First-principles data

Formula	Symmetry	System	Method	Remark	ΔE<sub>f</sub> [eV]
trigonal ordered InP<sub>0.375</sub>As<sub>0.625</sub>	P3m1	neutral arsenic monovacancy (site 2 of 5), 48-atom supercell, elemental reference states	HSE06 hybrid DFT	doubtful: it includes the strain energy of another functional's geometry	3.0
ScSbSe<sub>2</sub>Te	-	neutral tellurium monovacancy (next to 3 Sb) in a sheet, 30-atom supercell, elemental reference states	HSE06 hybrid DFT	doubtful: it includes the strain energy of another functional's geometry	1.7
orthorhombic Ru<sub>5</sub>Pt<sub>3</sub>	Cmm2	neutral ruthenium monovacancy (next to 4 Pt and 8 Ru), 32-atom simulation cell, Ru-rich chemical potentials	SOGGA	doubtful: it includes the strain energy of another functional's geometry	2.1
cubic ordered Hf<sub>0.5</sub>Zr<sub>0.5</sub>V<sub>2</sub>	F-43m	neutral hafnium monovacancy, 24-atom supercell, elemental reference states	r2SCAN+SOC	-	2.9
orthorhombic Fe<sub>5</sub>Pt<sub>2</sub>Ni	Pbam	neutral nickel monovacancy, 32-atom supercell, elemental reference states	r2SCAN meta-GGA	-	1.7
ZnInGaSe3Te	P1	neutral Se interstitial, 35-atom cell, from the pure elements	HSE06 hybrid DFT	doubtful: it includes the strain energy of another functional's geometry	1.4
Y6RuGa2	P31m	neutral Ru-on-Ga antisite, 27-atom cell, from the pure elements	r2SCAN meta-GGA	-	1.1
cubic Ba<sub>6</sub>HfO<sub>8</sub>	Fm-3m	neutral argon in an interstitial position, 30-atom supercell, elemental reference states	GGA-PBEsol	-	0.3
trigonal K<sub>2</sub>Mg<sub>2</sub>Si<sub>2</sub>O<sub>7</sub>	P-31m	neutral silicon monovacancy, 39-atom supercell, elemental reference states	r2SCAN meta-GGA	-	14.6
SrCaGa4	F-43m	neutral Sr-on-Ca antisite, 48-atom cell, from the pure elements	SevenNet-0 (machine-learned potential)	-	0.1
monoclinic Ga<sub>2</sub>NAs	Pm	neutral gallium monovacancy (site 3 of 6), 24-atom supercell, elemental reference states	MACE-MPA-0 (machine-learned potential)	-	1.5
cubic CaYIr<sub>4</sub>	F-43m	neutral iridium-on-yttrium antisite defect, 24-atom supercell, elemental reference states	GGA-PBEsol	-	4.6
Mo3VS5Se3	Pm	neutral Se vacancy (site 1 of 3), 24-atom cell, from the pure elements	MACE-MPA-0 (machine-learned potential)	doubtful: it includes the strain energy of another functional's geometry	2.0
tetragonal PdO	-	neutral oxygen monovacancy, 32-atom simulation cell, O-rich chemical potentials	GGA-PBEsol	-	2.4
monoclinic Ca<sub>3</sub>Pt<sub>6</sub>B<sub>2</sub>Si	C2/m	neutral boron self-interstitial, 36-atom supercell, elemental reference states	r2SCAN meta-GGA	-	2.2
monoclinic YAuBi<sub>2</sub>	C2/m	neutral bismuth monovacancy (12-fold site), 32-atom supercell, elemental reference states	HSE06 hybrid DFT	doubtful: it includes the strain energy of another functional's geometry	0.6
monoclinic Al<sub>8</sub>PAs<sub>5</sub>Sb<sub>2</sub>	Pm	neutral arsenic-on-aluminum antisite defect (site 2 of 8), 48-atom supercell, elemental reference states	r2SCAN meta-GGA	-	2.6
rhombohedral Sc<sub>2</sub>IrNi<sub>3</sub>	R-3m	neutral scandium monovacancy, 24-atom supercell, elemental reference states	HSE06 hybrid DFT	doubtful: it includes the strain energy of another functional's geometry	2.5
orthorhombic Hf<sub>2</sub>Cu<sub>3</sub>Ga	Fmmm	neutral gallium-on-hafnium antisite defect (next to 10 Cu, 2 Ga and 2 Hf), 36-atom supercell, elemental reference states	PET-OMat-S (machine-learned potential)	-	0.9
rhombohedral Ba<sub>2</sub>Pd<sub>3</sub>In	R-3m	neutral palladium-on-indium antisite defect, 24-atom supercell, elemental reference states	SevenNet-0 (machine-learned potential)	-	0.2
tetragonal Mn<sub>2</sub>RuZnN	P4/mmm	neutral ruthenium monovacancy, 40-atom supercell, elemental reference states	HSE06 hybrid DFT	doubtful: it includes the strain energy of another functional's geometry	0.1
rhombohedral Au<sub>6</sub>Zn<sub>8</sub>Sn	R-3	neutral zinc monovacancy (11-fold site), 30-atom supercell, elemental reference states	PET-OMAD-S (machine-learned potential)	-	0.8
In<sub>2</sub>Ga<sub>4</sub>Te<sub>5</sub>Se	-	neutral tellurium monovacancy (site 5 of 5) in a sheet, 36-atom supercell, elemental reference states	GGA-PBEsol	-	2.1
tetragonal Mg<sub>14</sub>GaSn	P4/mmm	neutral oxygen in an interstitial position, 32-atom supercell, elemental reference states	HSE06 hybrid DFT	doubtful: it includes the strain energy of another functional's geometry	-3.9